Computed values

[r²SCAN] Na2In2SiS6 in Cc: k²_max (thickness-shear mode) = 5.8 %, highest e_31,f under substrate clamping = 0.31 C/m2, largest piezoelectric energy harvesting (PEH) figure of merit = 1.3 GPa
[r2SCAN+U and HSE06] MnHf(SO4)3 in R3c: k²_max (thickness-shear mode) = 0.5 %, highest e_31,f under substrate clamping = 0.15 C/m2, largest piezoelectric energy harvesting (PEH) figure of merit = 0.39 GPa
[r²SCAN] Na3Ca3GaP4 in P63mc: k²_max (thickness-shear mode) = 2.7 %, highest e_31,f under substrate clamping = 0.45 C/m2, largest piezoelectric energy harvesting (PEH) figure of merit = 1.4 GPa
[r2SCAN and HSE06] Mg2InIrO6 in R3: k²_max (thickness-shear mode) = 2.2 %, highest e_31,f under substrate clamping = 0.64 C/m2, largest piezoelectric energy harvesting (PEH) figure of merit = 3.3 GPa
[r²SCAN] MgSnN2 in I-42d: k²_max (thickness-shear mode) = 4.0 %, highest e_31,f under substrate clamping = 0.64 C/m2, largest piezoelectric energy harvesting (PEH) figure of merit = 4.6 GPa
[r2SCAN+rVV10 and r2SCAN] BaAg2GeSe2S2 in C2: k²_max (thickness-shear mode) = 1.4 %, highest e_31,f under substrate clamping = 0.24 C/m2, largest piezoelectric energy harvesting (PEH) figure of merit = 0.49 GPa
[r²SCAN] La2Ti2O7 in Cmc21: k²_max (thickness-shear mode) = 16.9 %, highest e_31,f under substrate clamping = 4.00 C/m2, largest piezoelectric energy harvesting (PEH) figure of merit = 29.6 GPa
[r2SCAN+U and HSE06] Zn3Mn9O16 in P-4m2: k²_max (thickness-shear mode) = 0.1 %, highest e_31,f under substrate clamping = 0.09 C/m2, largest piezoelectric energy harvesting (PEH) figure of merit = 0.08 GPa
[r²SCAN] Li2ZnSnS4 in Pc: k²_max (thickness-shear mode) = 2.6 %, highest e_31,f under substrate clamping = 0.27 C/m2, largest piezoelectric energy harvesting (PEH) figure of merit = 1.1 GPa
[r²SCAN] Be2SnGeAs4 in I-4: k²_max (thickness-shear mode) = 0.2 %, highest e_31,f under substrate clamping = 0.12 C/m2, largest piezoelectric energy harvesting (PEH) figure of merit = 0.1 GPa
[r²SCAN] HgGa4P4Se in R3m: k²_max (thickness-shear mode) = 2.8 %, highest e_31,f under substrate clamping = 0.44 C/m2, largest piezoelectric energy harvesting (PEH) figure of merit = 1.5 GPa
[r2SCAN+rVV10 and r2SCAN] ZnTe in F-43m: k²_max (thickness-shear mode) = 0.1 %, highest e_31,f under substrate clamping = 0.06 C/m2, largest piezoelectric energy harvesting (PEH) figure of merit = 0 GPa
[r2SCAN+rVV10 and r2SCAN] LaRhTe in F-43m: k²_max (thickness-shear mode) = 0.5 %, highest e_31,f under substrate clamping = 0.24 C/m2, largest piezoelectric energy harvesting (PEH) figure of merit = 0.29 GPa
[r²SCAN] RbHSeO4 in P1: k²_max (thickness-shear mode) = 2.1 %, highest e_31,f under substrate clamping = 0.16 C/m2, largest piezoelectric energy harvesting (PEH) figure of merit = 0.56 GPa
[r2SCAN+U and HSE06] Mg2SnVO6 in P1: k²_max (thickness-shear mode) = 9.7 %, highest e_31,f under substrate clamping = 1.47 C/m2, largest piezoelectric energy harvesting (PEH) figure of merit = 10.8 GPa
[r²SCAN] BaSc2O(BO3)2 in R32: k²_max (thickness-shear mode) = 4.9 %, highest e_31,f under substrate clamping = 0.46 C/m2, largest piezoelectric energy harvesting (PEH) figure of merit = 3.5 GPa